DFT results

Zn2GeSe4 (I-42m) by DFT-r2SCAN -> mean atomic volume 24.6 Å3/atom
Ba4SrRh2Pd2Ge4H5F (Imm2) by DFT-r2SCAN -> degree of current spin polarization (negative when minority-spin dominated) 0.00 %, smallest unscreened plasma frequency for any polarisation direction 0.05 eV, max. eigenvalue of the ω_p tensor 3.08 eV, resistivity × mean free path (ρλ) 31.9 10⁻¹⁶ Ω m², resistivity times electron mean free path along the axis where the product is smallest 21.1 10⁻¹⁶ Ω m², rms electron velocity at the Fermi level 3.62 10⁵ m/s